According to PBEsol, Cu2 F6 Ti1 (space group P-31m, No. 162) (remark: doubtful) has a mean electronic relative permittivity of 8.447 and a long-wavelength refractive index (mean over directions) of 2.906.

According to rev-vdW-DF2, Al6 S1 Se5 (space group P3m1, No. 156) has a hole mass (harmonic mean over directions) of 0.426 m_e.

At the SOGGA level, Al3 Ge1 Ir1 Sn1 Y3 (space group P-6, No. 174) (-1.5% [11-20] uniaxial strain) shows a density of states within about 0.2 eV of the Fermi level of 0.265 states/eV per atom.

According to AM05, PtAg6 (space group I4/mmm) (remark: doubtful: it includes the strain energy of another functional's geometry) has a formation energy of 0.01 eV/atom.

According to PBEsol+SOC, Cu2 Mg1 Nb1 (space group Fm-3m, No. 225) has a calculated band gap of 0.00 eV.

At the AM05 level, Al1 Mg2 Ni1 (space group P63/mmc, No. 194) (-1.5% [1-100] uniaxial strain) shows a density of states within about 0.2 eV of the Fermi level of 0.327 states/eV per atom.

Experiment gives Na3 O4 Sb1 (phase not stated) a formation enthalpy of -352 kcal/mol (298 K). According to PBEsol, Na3 O4 Sb1 (space group P-43n, No. 218) has a formation energy of -1.55 eV/atom.

At the LDA level, In1 Si1 Ti2 (space group P4/mmm, No. 123) (lattice parameters set to Ti2InGa values) shows a density of states within about 0.2 eV of the Fermi level of 0.642 states/eV per atom and a mean Fermi velocity of 3.173 10⁵ m/s.